ωB97M-V without VV10//ωB97X-D3(BJ) run on gaseous LaH3, name: lanthanum trihydride (remark: not checked against measurements) finished: mean static electronic polarizability = 9.23 Å³
ωB97M-V without VV10//ωB97X-D3(BJ) run on gaseous Ga(EtCp)Me, name: (ethylcyclopentadienyl)(methyl)gallium (remark: not checked against measurements) finished: mean static electronic polarizability = 19.3 Å³
ωB97M-V without VV10//ωB97X-D3(BJ) run on gaseous SnCl, name: tin monochloride (remark: not checked against measurements) finished: mean static electronic polarizability = 9.83 Å³
ωB97M-V without VV10//ωB97X-D3(BJ) run on gaseous OsOCl, name: chlorooxoosmium (remark: not checked against measurements) finished: mean static electronic polarizability = 8.77 Å³
ωB97M-V without VV10//ωB97X-D3(BJ) run on gaseous MoPhF5, name: pentafluoro(phenyl)molybdenum (remark: not checked against measurements) finished: mean static electronic polarizability = 18.3 Å³
ωB97M-V without VV10//ωB97X-D3(BJ) run on gaseous BH2(OSiMe3), name: (trimethylsiloxy)borane (remark: not checked against measurements) finished: mean static electronic polarizability = 12.0 Å³
ωB97M-V without VV10//ωB97X-D3(BJ) run on gaseous TeH(SH), name: hydrido(sulfanyl)tellurium (remark: not checked against measurements) finished: mean static electronic polarizability = 9.49 Å³
ωB97M-V without VV10//ωB97X-D3(BJ) run on gaseous Ni(CO)2(py), name: dicarbonyl(pyridine)nickel (remark: not checked against measurements) finished: mean static electronic polarizability = 18.5 Å³
ωB97M-V without VV10//ωB97X-D3(BJ) run on gaseous GaMe3(NMe3), name: trimethyl(trimethylamine)gallium (remark: not checked against measurements) finished: mean static electronic polarizability = 17.3 Å³
ωB97M-V without VV10//ωB97X-D3(BJ) run on gaseous FeCp(CO), name: carbonyl(cyclopentadienyl)iron (remark: not checked against measurements) finished: mean static electronic polarizability = 15.0 Å³
ωB97M-V without VV10//ωB97X-D3(BJ) run on gaseous Ti(SH)2, name: bis(sulfanyl)titanium (remark: not checked against measurements) finished: mean static electronic polarizability = 13.8 Å³
ωB97M-V without VV10//ωB97X-D3(BJ) run on gaseous Rh(Me-amd)(CO)2, name: dicarbonyl(N,N'-dimethylacetamidinato)rhodium (remark: not checked against measurements) finished: mean static electronic polarizability = 19.4 Å³
ωB97M-V without VV10//ωB97X-D3(BJ) run on gaseous TiCl3(OMe), name: trichloro(methoxo)titanium (remark: not checked against measurements) finished: mean static electronic polarizability = 14.7 Å³
ωB97M-V without VV10//ωB97X-D3(BJ) run on gaseous InClI, name: chloroiodoindium (remark: not checked against measurements) finished: mean static electronic polarizability = 14.1 Å³
ωB97M-V without VV10//ωB97X-D3(BJ) run on gaseous CoH2, name: cobalt dihydride (remark: not checked against measurements) finished: mean static electronic polarizability = 4.86 Å³
ωB97M-V without VV10//ωB97X-D3(BJ) run on gaseous SiMe3(iBu), name: isobutyltrimethylsilane (remark: not checked against measurements) finished: mean static electronic polarizability = 17.0 Å³
ωB97M-V without VV10//ωB97X-D3(BJ) run on gaseous InMe(Me-amd), name: (N,N'-dimethylacetamidinato)(methyl)indium (remark: not checked against measurements) finished: mean static electronic polarizability = 19.0 Å³
ωB97M-V without VV10//ωB97X-D3(BJ) run on gaseous Ga(allyl)Me2, name: (allyl)dimethylgallium (remark: not checked against measurements) finished: mean static electronic polarizability = 14.0 Å³
ωB97M-V without VV10//ωB97X-D3(BJ) run on gaseous Si(NMe2)3(OH), name: tris(dimethylamino)(hydroxy)silane (remark: not checked against measurements) finished: mean static electronic polarizability = 19.2 Å³
ωB97M-V without VV10//ωB97X-D3(BJ) run on gaseous H2CS, name: thioformaldehyde (remark: not checked against measurements) finished: mean static electronic polarizability = 5.17 Å³
ωB97M-V without VV10//ωB97X-D3(BJ) run on gaseous Ga(SH)3, name: tris(sulfanyl)gallium (remark: not checked against measurements) finished: mean static electronic polarizability = 14.1 Å³
ωB97M-V without VV10//ωB97X-D3(BJ) run on gaseous TaCl3(OMe), name: trichloro(methoxo)tantalum (remark: not checked against measurements) finished: mean static electronic polarizability = 15.5 Å³
ωB97M-V without VV10//ωB97X-D3(BJ) run on gaseous Mo(cod)(CO), name: carbonyl(1,5-cyclooctadiene)molybdenum (remark: not checked against measurements) finished: mean static electronic polarizability = 22.4 Å³
ωB97M-V without VV10//ωB97X-D3(BJ) run on gaseous TiCl, name: titanium monochloride (remark: not checked against measurements) finished: mean static electronic polarizability = 15.5 Å³
ωB97M-V without VV10//ωB97X-D3(BJ) run on gaseous LuF3, name: lutetium trifluoride (remark: not checked against measurements) finished: mean static electronic polarizability = 4.38 Å³
ωB97M-V without VV10//ωB97X-D3(BJ) run on gaseous NbOCl3, name: trichlorooxoniobium (remark: not checked against measurements) finished: mean static electronic polarizability = 12.5 Å³
ωB97M-V without VV10//ωB97X-D3(BJ) run on gaseous CrOBr, name: bromooxochromium (remark: not checked against measurements) finished: mean static electronic polarizability = 8.76 Å³
ωB97M-V without VV10//ωB97X-D3(BJ) run on gaseous Mo(allyl), name: (allyl)molybdenum (remark: not checked against measurements) finished: mean static electronic polarizability = 13.3 Å³
ωB97M-V without VV10//ωB97X-D3(BJ) run on gaseous HfCl3(NHtBu), name: (tert-butylamido)trichlorohafnium (remark: not checked against measurements) finished: mean static electronic polarizability = 20.6 Å³
ωB97M-V without VV10//ωB97X-D3(BJ) run on gaseous OCH3, name: methoxy radical (remark: not checked against measurements) finished: mean static electronic polarizability = 3.03 Å³
ωB97M-V without VV10//ωB97X-D3(BJ) run on gaseous SiCl2(PH3), name: dichloro(phosphine)silicon (remark: not checked against measurements) finished: mean static electronic polarizability = 13.6 Å³
ωB97M-V without VV10//ωB97X-D3(BJ) run on gaseous InMe(nBu), name: butyl(methyl)indium (remark: not checked against measurements) finished: mean static electronic polarizability = 17.0 Å³